Calculated properties

When a neutral O vacancy (next to 3 Mg and 1 Sn) in tin magnesium oxide SnMgO₂ (P2₁/m) (32-atom cell) is calculated with PBE0, the calculated energy gap between occupied and unoccupied states is 1.719 eV.

When a Cd-for-Au substitution (2-fold site) in gold phosphide Au₂P₃ (C2/m) (1 in 12) is calculated with r2SCAN, the calculated energy gap between occupied and unoccupied states is 0.000 eV.

We ran r2SCAN+rVV10 on an Ir-for-Ru substitution in ruthenium nickel silicide RuNiSi₂ (P2₁) (25% Ir) and found that its calculated energy gap between occupied and unoccupied states is 0.000 eV.

When Fe substituting for Ga (site 2 of 3) in Ga5AlAs6 (P2) (1 in 10) is calculated with PBE (remark: doubtful: the moment doesn't fit the electron count, so bands are partly filled on this k-mesh), the calculated energy gap between occupied and unoccupied states is 0.000 eV.

We ran HSE06+D3(BJ) on Er substituting for Al (site 1 of 3) in Al6P2NAs3 (P31m) (1 in 18) and found that its calculated energy gap between occupied and unoccupied states is 1.277 eV, its total spin moment per cell is 3 Bohr magnetons and its largest local spin magnetic moment μ_spin is 2.976 Bohr magnetons.

When GeTi₂VO₈ (Cmm2) is calculated with HSE03, the calculated energy gap between occupied and unoccupied states is 2.340 eV and the largest local spin magnetic moment μ_spin is 0.970 Bohr magnetons.

When the neutral F interstitial in B1 scandium nitride (32-atom cell) is calculated with LDA, the calculated energy gap between occupied and unoccupied states is 0.000 eV.

We ran r2SCAN+D3(BJ)-ATM on an As-for-S substitution (site 1 of 4) in WSSe (P3m1) (1 in 16) and found that its calculated energy gap between occupied and unoccupied states is 0.000 eV.

We ran PBEsol on ZrSiS (zirconium silicon sulfide) (P4/nmm) (under -2.4% of biaxial strain in the (001) plane) and found that its calculated energy gap between occupied and unoccupied states is 0.000 eV.

When a neutral B-on-P antisite in AlBNP (P-6m2) (48-atom cell) is calculated with RPBE, the calculated energy gap between occupied and unoccupied states is 0.000 eV.

When a neutral Sb-on-Te antisite (site 2 of 5) in BiSb₃SeTe₅ (Cm) (30-atom cell) is calculated with r2SCAN+rVV10 (remark: doubtful), the calculated energy gap between occupied and unoccupied states is 0.000 eV.

When a neutral Bi interstitial in half-Heusler LaPtBi (F-43m) (24-atom cell) is calculated with PBE, the calculated energy gap between occupied and unoccupied states is 0.000 eV.

We ran LDA on a Bi-for-S substitution in ordered InTe₀.₂₅Se₀.₅S₀.₂₅ (P3m1) (1 in 4) and found that its calculated energy gap between occupied and unoccupied states is 0.000 eV.

We ran r2SCAN on a neutral Pb-on-S antisite (5-fold site) in lead tin sulfide PbSnS₂ (Amm2) (24-atom cell) and found that its calculated energy gap between occupied and unoccupied states is 0.000 eV.

When a neutral As vacancy (site 6 of 6) in ordered In₀.₅Ga₀.₅As (P1) (24-atom cell) is calculated with r2SCAN, the calculated energy gap between occupied and unoccupied states is 0.000 eV.

When a neutral Ga vacancy (site 2 of 3) in ordered In₀.₂₅Ga₀.₇₅As₀.₅Sb₀.₅ (P3m1) (under +1.6% of biaxial strain in the (0001) plane, 32-atom cell) is calculated with PBE, the calculated energy gap between occupied and unoccupied states is 0.000 eV.

We ran PBEsol on a neutral Cd vacancy in CdO (cadmium oxide) (F-43m) (32-atom cell) (remark: doubtful: the moment doesn't fit the electron count, so bands are partly filled on this k-mesh) and found that its calculated energy gap between occupied and unoccupied states is 0.000 eV.

We ran PBE on ordered Sn₀.₂₅Si₀.₇₅ (R3m) (under +3% of biaxial strain in the (0001) plane ({111} on the underlying cubic axes)) and found that its calculated energy gap between occupied and unoccupied states is 0.108 eV.

We ran HSE06@PBE on a N-for-O substitution (next to 1 Nb and 2 Ta) in tantalum niobium oxide TaNbO₅ (Pmc2₁) (1 in 20) and found that its calculated energy gap between occupied and unoccupied states is 2.162 eV, its total spin moment per cell is 1 Bohr magnetons and its largest local spin magnetic moment μ_spin is 0.247 Bohr magnetons.

When a neutral Ni-on-Te antisite in CoNi2TeO6 (R3) (40-atom cell) is calculated with PBE (remark: doubtful), the calculated energy gap between occupied and unoccupied states is 0.137 eV.

We ran PBEsol on the indium gallium arsenide InGa₂As₃ (Cm) (under +0.8% of biaxial strain in the (10-10) plane ({211} on the underlying cubic axes)) and found that its calculated energy gap between occupied and unoccupied states is 0.020 eV.

When a neutral Si vacancy (site 9 of 9) in ordered Ge₀.₂₅Si₀.₇₅ (Pm) (24-atom cell) is calculated with r2SCAN, the calculated energy gap between occupied and unoccupied states is 0.000 eV.

We ran r2SCAN+D4 on the neutral Sb self-interstitial in ordered AlAs₀.₇₅Sb₀.₂₅ (Cm) (under +1.2% of biaxial strain in the (10-10) plane (on the ordered crystal's own axes), 32-atom cell) and found that its calculated energy gap between occupied and unoccupied states is 0.000 eV.

When a Fe-for-Co substitution in epsilon-cobalt monosilicide (25% Fe) is calculated with HSE06 (remark: doubtful: the moment doesn't fit the electron count, so bands are partly filled on this k-mesh), the calculated energy gap between occupied and unoccupied states is 0.000 eV, the total spin moment per cell is 1.667 Bohr magnetons and the largest local spin magnetic moment μ_spin is 1.113 Bohr magnetons.

When a P-for-Ge substitution (site 1 of 6) in SnSi₅Ge₆ (Pm) (1 in 12) is calculated with PBE, the calculated energy gap between occupied and unoccupied states is 0.000 eV.

When a neutral Si vacancy (site 1 of 5) in Ge₇Si₅ (Cm) (36-atom cell) is calculated with LDA, the calculated energy gap between occupied and unoccupied states is 0.000 eV.

When a N-for-O substitution (next to 3 Mg and 2 Zn) in ordered Mg₀.₅Zn₀.₅O (P-6m2) (1 in 16) is calculated with PBE0, the calculated energy gap between occupied and unoccupied states is 2.122 eV, the total spin moment per cell is 1 Bohr magnetons and the largest local spin magnetic moment μ_spin is 0.389 Bohr magnetons.

When a C-for-N substitution (site 2 of 8) in ordered Si₂.₅Ge₀.₅N₄ (Pm) (1 in 16) is calculated with r2SCAN0, the calculated energy gap between occupied and unoccupied states is 3.375 eV, the total spin moment per cell is 1 Bohr magnetons and the largest local spin magnetic moment μ_spin is 0.406 Bohr magnetons.

When a neutral W vacancy in ordered Mo₀.₅W₀.₅Se₂ (P-6m2) (24-atom cell) is calculated with HSEsol (remark: doubtful: the moment doesn't fit the electron count, so bands are partly filled on this k-mesh), the calculated energy gap between occupied and unoccupied states is 0.000 eV, the total spin moment per cell is 1.5 Bohr magnetons and the largest local spin magnetic moment μ_spin is 0.153 Bohr magnetons.

We ran PBE+D3(BJ) on a Br-for-Se substitution (site 2 of 2) in BiSb₃Se₂Te₄ (P1) (1 in 6) and found that its calculated energy gap between occupied and unoccupied states is 0.000 eV.

When a Cd-for-In substitution in ordered InGa₀.₅Al₀.₅O₃ (P-6m2) (1 in 6) is calculated with B3LYP, the calculated energy gap between occupied and unoccupied states is 0.000 eV, the total spin moment per cell is 1 Bohr magnetons and the largest local spin magnetic moment μ_spin is 0.123 Bohr magnetons.

We ran MS2 on an In-for-Cd substitution in potassium cadmium antimonide KCdSb (P4/nmm) (1 in 8) and found that its calculated energy gap between occupied and unoccupied states is 0.000 eV.